Calculated properties

compound & case & functional & remark & result \\
\hline
In and La co-doped wurtzite AlN (4.17% and 4.17% of cation sites, respectively) & cell and ions relaxed to zero stress, one Al$_{44}$In$_{2}$La$_{2}$N$_{48}$ SQS cell, single ferroelectric domain & DFT-HSE06 & not checked against measurements & piezoelectric stress constant e33 1.48 C/m²; piezoelectric stress constant e31 -0.59 C/m²; piezoelectric stress constant e15 -0.40 C/m²; effective piezoelectric stress coefficient e$_{31}$,f of a clamped film -1.05 C/m² \\
Al-substituted polar orthorhombic Hf$_{0.5}$Zr$_{0.5}$O$_{2}$ with Al on 6.25% of cation sites, having compensating vacancies on 1.56% and uncompensated vacancies on 3.12% of its O sites & stress-free, one Hf$_{15}$Zr$_{15}$Al$_{2}$O$_{61}$ SQS, monodomain, 1 = long axis, 3 = polarization direction with fluorite as the nonpolar reference & DFT-HSE06 & not checked against measurements & piezoelectric stress constant e33 -1.36 C/m²; piezoelectric stress constant e31 -2.02 C/m²; piezoelectric stress constant e32 -1.23 C/m²; piezoelectric stress constant e15 -0.33 C/m²; piezoelectric stress constant e24 0.83 C/m² \\
o-Hf$_{0.5}$Zr$_{0.5}$O$_{2}$ (Pca2₁, polar) & biaxially strained (0%) (011) film, one Hf$_{16}$Zr$_{16}$O$_{64}$ special quasi-random supercell, monodomain state, direction 1 the long axis and direction 3 the polar axis, with P measured from fluorite & DFT-r2SCAN & not checked against measurements & piezoelectric stress constant e33 -1.37 C/m²; piezoelectric stress constant e31 -1.87 C/m²; piezoelectric stress constant e32 -1.66 C/m²; piezoelectric stress constant e15 -0.30 C/m²; piezoelectric stress constant e24 0.68 C/m² \\
Si-doped wurtzite Al$_{0.67}$Sc$_{0.33}$N with Si on 12.5% of cation sites and charge-compensating vacancies on 4.17% of cation sites & cell and ions relaxed to zero stress, one Al$_{24}$Sc$_{16}$Si$_{6}$N$_{48}$ SQS cell, single ferroelectric domain & r2SCAN+rVV10 & not checked against measurements & piezoelectric stress constant e33 2.16 C/m²; piezoelectric stress constant e31 -0.51 C/m²; piezoelectric stress constant e15 -0.27 C/m²; effective piezoelectric stress coefficient e$_{31}$,f of a clamped film -1.64 C/m² \\